formula & space group & functional & result \\
\hline
Ni3Zn2Al & P-3m1 & r2SCAN & volume 11.6 Å³/atom \\
Co$_{2}$NiPt & Pmm2 & r2SCAN & sizes of spin moments (with spin-orbit coupling, Co) 2.08 μB; sizes of spin moments (with spin-orbit coupling, Ni) 0.84 μB; sizes of spin moments (with spin-orbit coupling, Pt) 0.36 μB; net spin moment (with spin-orbit coupling) 5.05 μB per formula unit \\
C$_{6}$H$_{6}$KNaO$_{7}$ & P$\bar{1}$ & r2SCAN with spin–orbit coupling & r2SCAN gap with the coupling 5.17 eV \\
Ag2In8Sn3 & C2/m & r2SCAN & nearest neighbours (Ag–In) 2.77 Å; nearest neighbours (In–Sn) 3.04 Å \\
Ca3Al2Ge4 & C2/m & r2SCAN & elastic constant (C11) 77.2 GPa; elastic constant (C12) 48.9 GPa; elastic constant (C13) 27.7 GPa; elastic constant (C22) 136 GPa; elastic constant (C23) 13.7 GPa; elastic constant (C33) 127 GPa \\
CuPtSbS$_{2}$ & Cmc2$_{1}$ & r2SCAN & states at Fermi level with spin-orbit coupling 0.06 per eV per atom \\
ScSe$_{2}$ & C2/m & r2SCAN shifted to the HSE06 gap & calculated onset above band gap 1.11 eV; onset of direct absorption at 10 per μm 2.25 eV; direct absorption at 589 nm 4.7 per μm; efficiency of an ideal solar cell 0.5 μm thick by direct absorption 8.2 % \\
Ba$_{2}$Ag$_{3}$In$_{4}$Ge & P$\bar{4}$m2 & r2SCAN & energy of formation -0.38 eV/atom \\